DFT results

monoclinic VTi₂ZrN₄ [No. 10]
functional: PET-OMat-S (machine-learned potential)
bulk modulus: 252 GPa

cubic FeCo₂S₄ [No. 227]
functional: MACE-MPA-0 (machine-learned potential)
bulk modulus: 152 GPa

trigonal HfNbCN [No. 156]
functional: PET-MAD-S 1.6 (machine-learned potential)
bulk modulus: 272 GPa

cubic ordered ZnSe₀.₇₅S₀.₂₅ [No. 221]
functional: MACE-MPA-0 (machine-learned potential)
bulk modulus: 73 GPa

orthorhombic Mn₃Co₂NiSi₆ [No. 65]
functional: MACE-MPA-0 (machine-learned potential)
bulk modulus: 150 GPa

L12 PtNi₃ [No. 221]
functional: MACE-MPA-0 (machine-learned potential)
bulk modulus: 213 GPa

rhombohedral InSc₃AlN₅ [No. 160]
functional: MACE-MPA-0 (machine-learned potential)
bulk modulus: 200 GPa

trigonal Al₂NP [No. 156]
functional: PET-OMAD-S (machine-learned potential)
bulk modulus: 114 GPa

trigonal MgCdZnO₃ [No. 156]
functional: DFT-PBEsol
bulk modulus: 117 GPa

spinel CuGa2O4 [Fd-3m]
functional: DFT-PBEsol
bulk modulus: 184 GPa

orthorhombic yttrium orthotantalate [No. 65]
functional: SevenNet-l3i5 (machine-learned potential)
bulk modulus: 172 GPa

tetragonal WNbCo₆ [No. 123]
functional: PET-OMat-S (machine-learned potential)
bulk modulus: 224 GPa

Al4PAs2Sb [Cm]
functional: PET-OMAD-S (machine-learned potential)
bulk modulus: 65 GPa

fcc indium metal
functional: DFT-PBE
bulk modulus: 37 GPa
experiment: In (I4/mmm): bulk modulus 39.3 GPa (298 K)

rock-salt InN [Fm-3m]
functional: DFT-PBE
bulk modulus: 159 GPa
experiment: bulk modulus 163 GPa (rock-salt, high-pressure phase, zero-pressure value, energy-dispersive XRD)

monoclinic Hg₂ZnTe₃ [No. 5]
functional: r2SCAN+SOC
bulk modulus: 21 GPa